First-principles data

formula  space group  system  functional  remark  result
low-cristobalite SiO2(101) with 4.9 single silanol groups per square nanometre  -  reaction O-Mn(iPr-amd)* + H2O + H2O → O-Mn(OH)* + HiPr-amd + H2O (co-reactant's ligand exchange; following O-H* + Mn(iPr-amd)2 → O-Mn(iPr-amd)* + HiPr-amd; the grafted Mn is bonded to one O and one OH of the surface; iPr-amd = N,N'-diisopropylacetamidinato), 1.63 nm² cell  r2SCAN+rVV10  -  interatomic distance of the newly created Mn-O bond in the reaction product 1.86 Å
zinc-blende GaSb  -  substitutional platinum impurity at the gallium site  HSE06  an unsure finite-size correction  ZPL (e⁻ capture at q = 0) 0.55 eV; reorganisation energy λ for electron capture by a centre of charge 0 0.16 eV; mean phonon energy ħω for electron capture at q = 0 16 meV; lower limit on the Huang–Rhys factor for electron capture by a center of charge 0 9.6; classical electron capture barrier for charge state 0 0.25 eV; PL peak position for radiative electron capture by the 0 charge state 0.39 eV
gas-phase abstraction Hf(N(CH3)2)3Cp + H → Hf(CH3NCH2)(N(CH3)2)2Cp + H2  -  -  ωB97X-D3(BJ)  -  Hf Hirshfeld charge (first product) 0.60 e; second-product H–H separation for the newly formed bond 0.76 Å; Mayer bond order of the new H-H bond in the second product 1.00
SiCl3OC(CH3)(CHC(CH3)(O))(a) → SiCl2OC(CH3)(CHC(CH3)(O))(a) + Cl(a) over NiSi(010) (Ni/Si-terminated, axes b < a < c)  -  -  harmonic transition-state theory on rev-vdW-DF2  this method missed its lab check on barriers; a lower, chelated state may have been missed  base-10 logarithm of the forward reaction rate constant in s⁻¹ at 200 °C 5.9; base-10 logarithm of the forward reaction rate constant in s⁻¹ at 300 °C 7.1; base-10 logarithm of the forward reaction rate constant in s⁻¹ at 400 °C 8.0
amorphous In-Ga oxide (In:Ga = 1:5)  -  O atom (bonded to 3 Ga; 3.13 Å from the defect) at an O vacancy (charge 0; the missing O was bonded to 3 Ga; nearest metals Ga at 1.5 Å, Ga at 2.0 Å, Ga at 2.1 Å, In at 3.5 Å and Ga at 3.7 Å)  HSE06 on r2SCAN geometries  such values missed their lab check; a learned potential made the glass  ¹⁷O QCC (C_Q) 5.60 MHz
reaction Cu(acac)* + H* → Cu* + Hacac* on Al/Cu-terminated θ-CuAl2(101)  -  Hacac: acetylacetone (enol), acac: acetylacetonate  harmonic transition-state theory on r2SCAN+rVV10//rev-vdW-DF2  the same calculation in rev-vdW-DF2 missed its lab check on barriers; the surface itself rearranges; a lower path, on which other bonds change too, may exist; an earlier saddle may be higher  log10 of the forward rate constant in site⁻¹ s⁻¹ at 200 °C and unit coverages -8.2; log10 of the forward rate constant in site⁻¹ s⁻¹ at 300 °C and unit coverages -4.5; log10 of the forward rate constant in site⁻¹ s⁻¹ at 400 °C and unit coverages -1.9; lg(k_rev/s⁻¹) at 300 °C, site-normalised, unit coverages 5.2
MgO  Fm-3m  Ti on Mg's site next to a vacancy of O, charge +1, spin 1/2, about C2v symmetry, nucleus: Ti with 5 O at 2.01 to 2.13 Å, part of the defect and with the most spin  r2SCAN on HSE06 geometries  not checked against measurements  ⁴⁷Ti QCC 16.2 MHz
gas-phase dissociation NbCl5(OMe2)⁻ → NbCl4(OMe2)⁻ + Cl  -  -  ωB97M-V//ωB97X-D3(BJ)  not checked against measurements; far from the other functionals  energy change on dissociation at 0 K 3.52 eV